Q: What does DFT-r2SCAN give for tetragonal Rh5HfSc2B2 (#127)?
A: The states at the Fermi level is 0.19 per eV per atom.

Q: What does DFT-r2SCAN give for Nd5Co21B4 (P6/mmm)?
A: The colour CIELAB (L*) is 81, the colour CIELAB (a*) is 0.00, the colour CIELAB (b*) is 3 and the colour CIELAB (C*) is 3.

Q: What does DFT-r2SCAN give for monoclinic Ni2ScB2 (#15)?
A: The nearest neighbours (B–B) is 1.71 Å, the nearest neighbours (Ni–B) is 1.96 Å and the nearest neighbours (Sc–B) is 2.58 Å.

Task: estimate the DFT-r2SCAN result for monoclinic W6VTa3 (#11).
Answer: volume 16 Å³/atom

Q: What does DFT-r2SCAN give for orthorhombic Zn2Au2Y3Si4 (#71)?
A: The electrons per atom (filled shells, Si 3p) is 3.4 and the band centre from the Fermi level (filled shells, Si 3p) is -3.57 eV.

Task: estimate the r²SCAN+rVV10 result for monoclinic PdCsSe (#12).
Answer: width of hyperbolic range 1.74 eV and mean interband ε2 from 800 to 2500 nm 0.96

Q: What does r²SCAN+rVV10 give for CsRbHfSe3 (C2/c)?
A: The volume is 35 Å³/atom.

Task: estimate the r²SCAN+U result for orthorhombic FeKF4 (#62).
Answer: Neel temperature 145 K, mean field temperature 347 K, Curie Weiss temperature -353 K, magnon bandwidth 36 meV and fastest magnon speed 16 km/s
Measurements on FeKF4 (phase not stated) find a Néel temperature of 137 K (Mössbauer and neutron diffraction) and a Curie-Weiss temperature of -250 K (approximate value).